Computed values

DD-PBE0 on HSE06 geometries gives the C–vacancy complex (C_N–Vac_N) in aluminum nitride (charge -1, spin 1/2, about Cs symmetry, nucleus: N with 4 Al at 1.86 to 1.91 Å, 1.9 Å from the atom with the most spin, mean of 2 alike) a ¹⁴N isotropic hyperfine coupling constant of 14.4 MHz, an axial part b of the ¹⁴N hyperfine interaction (A∥ = a_iso + 2b) of 1.45 MHz and an atomic spin population (Voronoi partitioning) of 0.035 electrons.
DD-PBE0 on HSE06 geometries predicts that a N-on-Si antisite defect in β-silicon nitride (charge +2, spin 1/2, about Cs symmetry, nucleus: N with 3 Si at 1.72 to 1.76 Å, 2.77 Å from the atom with the most spin, mean of 2 alike) has a ¹⁴N isotropic hyperfine coupling constant of 6.57 MHz, an axial part b of the ¹⁴N hyperfine interaction (A∥ = a_iso + 2b) of 3.73 MHz, an e²Qq/h (¹⁴N) of -1.91 MHz and an atomic spin population (Voronoi partitioning) of 0.064 electrons.